First-principles data

Ag3 Zn1 (space group P6_3/mmc, hexagonal) was studied in r2SCAN (remark: doubtful: the cell and its end members may not have kept one structure), where its mixing enthalpy (reference states: Zn and Ag, both in space group P63/mmc) equals -10.38 meV per atom.